Computed values

At the DFT (PBEsol) level, GdSbO4 (P2/c) shows a magnetic moment of 1.17 μB per atom.